First-principles data

Calculations on Ba₃Pd₂Sn₇ (space group Cmmm) with r2SCAN yield an absorption cross section per unit volume of a small sphere in water from 400 to 700 nm of 21 μm²/μm³ and an absorption cross section per unit volume of a small sphere in water from 700 to 1350 nm of 5.9 μm²/μm³.
Calculations on HfTiPdAu (space group P4mm) with r2SCAN yield an absorption cross section per unit volume of a small sphere in water from 400 to 700 nm of 14 μm²/μm³ and an absorption cross section per unit volume of a small sphere in water from 700 to 1350 nm of 5.1 μm²/μm³.
With r2SCAN, we obtain for Zr2NiAl (space group P21/m) an absorption cross section per unit volume of a small sphere in water from 400 to 700 nm of 13 μm²/μm³ and an absorption cross section per unit volume of a small sphere in water from 700 to 1350 nm of 5.3 μm²/μm³.
Calculations on Zr₄PS₅ (space group C2/m) with r2SCAN yield an absorption cross section per unit volume of a small sphere in water from 400 to 700 nm of 17 μm²/μm³ and an absorption cross section per unit volume of a small sphere in water from 700 to 1350 nm of 10 μm²/μm³.
Calculations on La₃Cu₂In₉ (space group Immm) with r2SCAN yield an absorption cross section per unit volume of a small sphere in water from 400 to 700 nm of 14 μm²/μm³ and an absorption cross section per unit volume of a small sphere in water from 700 to 1350 nm of 4.1 μm²/μm³.
With r2SCAN, we obtain for WPt12Cu3 (space group P4/mmm) an absorption cross section per unit volume of a small sphere in water from 400 to 700 nm of 12 μm²/μm³ and an absorption cross section per unit volume of a small sphere in water from 700 to 1350 nm of 2.5 μm²/μm³.
Calculations on La2NiBeI (space group P-6m2) with r2SCAN+rVV10 yield an absorption cross section per unit volume of a small sphere in water from 400 to 700 nm of 22 μm²/μm³ and an absorption cross section per unit volume of a small sphere in water from 700 to 1350 nm of 6.4 μm²/μm³.
With r2SCAN, we obtain for RhPtSn₄ (space group P4/mmm) an absorption cross section per unit volume of a small sphere in water from 400 to 700 nm of 14 μm²/μm³ and an absorption cross section per unit volume of a small sphere in water from 700 to 1350 nm of 6.5 μm²/μm³.